Calculated properties

With PBE+U, we obtain for Cs2RbVF6 [P-1] a calculated k-mesh bandgap (can be wider than the actual bandgap, values under 0.1 eV given as 0) of 2.63 eV.
With PBE+U, we obtain for EuIr4Rh4Co4 [I4/mmm] a calculated k-mesh bandgap (can be wider than the actual bandgap, values under 0.1 eV given as 0) of 0.00 eV.
With GGA-PBE, we obtain for TmFe2Al6Ge3 [P6/mmm] (remark: 4f levels left out) a calculated k-mesh bandgap (can be wider than the actual bandgap, values under 0.1 eV given as 0) of 0.00 eV.
Calculations on Sr2Co2As3 [C2/m] with GGA-PBE yield a calculated k-mesh bandgap (can be wider than the actual bandgap, values under 0.1 eV given as 0) of 0.00 eV.
With PBE+U, we obtain for Eu2ZnAs2 [P63mc] a calculated k-mesh bandgap (can be wider than the actual bandgap, values under 0.1 eV given as 0) of 0.00 eV.
With r²SCAN, we obtain for Rb2Ag3CrO4 [Ibam] a calculated k-mesh bandgap (can be wider than the actual bandgap, values under 0.1 eV given as 0) of 0.00 eV.
With GGA-PBE, we obtain for Nd3FeAlS7 [P63] (remark: 4f levels left out) a calculated k-mesh bandgap (can be wider than the actual bandgap, values under 0.1 eV given as 0) of 0.56 eV.
Calculations on AgCuNiO2 [Pnma] with r²SCAN yield a calculated k-mesh bandgap (can be wider than the actual bandgap, values under 0.1 eV given as 0) of 0.00 eV.
Calculations on SrCoInF7 [C2/c] with PBE+U yield a calculated k-mesh bandgap (can be wider than the actual bandgap, values under 0.1 eV given as 0) of 2.63 eV.